[PBEsol] Co1 Ti2 (Fd3̄m): bulk elastic modulus = 163 GPa
[r2SCAN+rVV10] B8 Hf3 O24 Si1 Sr4 (R3̄): bulk elastic modulus = 120 GPa